First-principles data

We ran r²SCAN + one-dimensional multiphonon theory with HSE06 coupling on the (Ge_{Si}–Ge_{Si}) defect complex in β-Si3N4 (total spin moment of 0 μB in the 0 charge state and 1 μB in the -1 charge state) (remark: one charge is never the lowest (negative U); the pair isn't bound at some charges; from an extrapolated curve; such values missed their lab check badly, and real capture can be far faster) and found that its electron-capture cross section of the 0 charge state at 300 K, direct multiphonon process is 3.6e-18 cm².
We ran DD-r²SCAN + one-dimensional multiphonon theory with HSE06 coupling on Ge on Ga's site next to a vacancy of Ga in wurtzite GaN (P63mc) (net spin 1 μB at charge -1 and 0 μB at charge -2) (remark: from an extrapolated curve; other routes probably dominate; such values missed their lab check badly, and real capture can be far faster) and found that its hole capture cross-section σp at 300 K via direct multiphonon emission, defect charge q = -2 before capture is 1.2e-22 cm².
When the (Va_{O}–Ti_{Ga}) defect complex in monoclinic Ga2O3 (Ga site with 6 O neighbours at a mean 2.00 Å and O site with 4 Ga neighbours at a mean 2.01 Å, magnetic moment 0 μ_B at q = +3 and 1 μ_B at q = +2) is calculated with DD-r²SCAN + one-dimensional multiphonon theory with HSE06 coupling (remark: one charge is never the lowest (negative U); the pair isn't bound at some charges; from an extrapolated curve; other routes probably dominate; such values missed their lab check badly, and real capture can be far faster), the electron-capture cross section of the +3 charge state at 300 K, direct multiphonon process is 4.8e-19 cm².
We ran HSE06 + one-dimensional multiphonon theory on the (Va_{O}–Va_{O}) defect complex in ordered Hf0.5Zr0.5O2 (Pc) (O site with Hf×2, Zr×1 at ⟨d⟩ = 2.11 Å plus O site with Hf×2, Zr×2 at ⟨d⟩ = 2.19 Å, spin moment 0 μB at q = -2, 1 μB at q = -3) (remark: one charge is never the lowest (negative U); the carrier changes its orbital on the way; such values missed their lab check badly, and real capture can be far faster) and found that its electron-capture cross section of the -2 charge state at 300 K, direct multiphonon process is 4.8e-19 cm², its electron-capture cross section of the -2 charge state at 150 K, direct multiphonon process is 1.8e-20 cm², its electron-capture cross section of the -2 charge state at 450 K, direct multiphonon process is 2.4e-18 cm², its electron trapping coefficient at 300 K via direct multiphonon emission, trap charge state -2 prior to capture is 4.1e-12 cm³/s and its apparent activation energy for thermally activated electron capture, from σn(T) near 300 K, capture at charge -2 is 0.11 eV.
We ran DD-r²SCAN + one-dimensional multiphonon theory with HSE06 coupling on the Au_{Ge} defect in rutile GeO2 (total spin moment of 1 μB in the 0 charge state and 2 μB in the -1 charge state) (remark: other routes probably dominate; such values missed their lab check badly, and real capture can be far faster) and found that its electron-capture cross section of the 0 charge state at 300 K, direct multiphonon process is 2.6e-20 cm².
We ran r²SCAN + one-dimensional multiphonon theory with HSE06 coupling on the (Li_{i}–C_{O}) defect complex in low quartz (SiO2) (net magnetization 2 μB (q = +1), 1 μB (q = 0), metastable geometry for q = +1) (remark: the pair isn't bound at some charges; from an extrapolated curve; depends on where the coupling is taken; such values missed their lab check badly, and real capture can be far faster) and found that its hole capture cross-section σp at 300 K via direct multiphonon emission, defect charge q = 0 before capture is 8.7e-15 cm².
When the Li_{Al} defect in α-Al2O3 (R-3c) (total spin moment of 2 μB in the +2 charge state and 1 μB in the +1 charge state) is calculated with r²SCAN + one-dimensional multiphonon theory with HSE06 coupling (remark: the spin is unsure; one charge would lose its carrier to a band; from an extrapolated curve; such values missed their lab check badly, and real capture can be far faster), the hole capture cross-section σp at 300 K via direct multiphonon emission, defect charge q = +1 before capture is 1e-23 cm².
We ran HISS + one-dimensional multiphonon theory with HSE06 coupling on the C_{O} defect in HfO2 (Pca21) (4-fold Hf-coordinated O site, mean distance 2.18 Å, total magnetic moment 0 μB for q = +4 and 1 μB for q = +3, metastable configuration for q = +4) (remark: it has rearranged away from the named sites; from an extrapolated curve; other routes probably dominate; such values missed their lab check badly, and real capture can be far faster) and found that its electron-capture cross section of the +4 charge state at 300 K, direct multiphonon process is 2.4e-24 cm².